DFT results

Within PBE, Sm2O2Te (I4/mmm) is found to have a formation enthalpy of -2.89 eV/atom. RhVF6 (R-3) was studied in r2SCAN+U, where its mass per unit volume equals 4.63 g/cm3 and its formation energy ΔE_cp relative to the most competing phases equals 7 meV per atom. MnGa2Sb2 (Ibam) was studied in r2SCAN+rVV10, where its volume equals 20.8 A^3/atom. Zr6TcSb2 (P-62m) was studied in r2SCAN (remark: the crystal is unstable), where its negative of the reaction energy for H2 uptake equals 1.88 eV per molecule.